Computed values

With DFT-HSE06, we obtain for the carbon-hydrogen pair (C_N–H_i) in beta-N4Si3 (#176) (charge -1, spin 1/2, on the N site with 3 Si at a mean 1.74 Å, about Cs symmetry, nucleus: C with 1 H at 1.11 Å and 3 Si at 1.82 Å, part of the defect, 3.66 Å from the atom with the most spin) (remark: this charge is never the stable one) an A_iso(¹³C) of -0.21 MHz, a ¹³C anisotropic hyperfine parameter b (A∥ = a + 2b) of 0.40 MHz, a net unpaired spin inside the atomic Voronoi polyhedron of 0.019 electrons and a p-orbital spin population in the atom's PAW sphere of -0.002 electrons.